Simulation summary

With r²SCAN, we obtain for an In atom (bonded to 5 O at 2.07 to 2.20 Å) in amorphous indium zinc oxide with an atomic In:Zn ratio of 5:1 (no defects, quench #5) (remark: such values missed their lab check, which had only other elements; a learned potential made the glass) a nuclear quadrupole interaction constant C_Q(¹¹⁵In) of 122 MHz and an EFG tensor asymmetry of 0.30.
Calculations on an In atom (bonded to 5 O; 2.92 Å from the defect) at interstitial H (charge +1; as a hydroxyl; nearest metals Ga at 2.5 Å, In at 2.6 Å, In at 2.9 Å, In at 3.0 Å and In at 3.1 Å) in amorphous In-Ga oxide (In:Ga = 3:1) with LAK on r2SCAN geometries (remark: such values missed their lab check, which had only other elements; a learned potential made the glass) yield a nuclear quadrupole interaction constant C_Q(¹¹⁵In) of 133 MHz.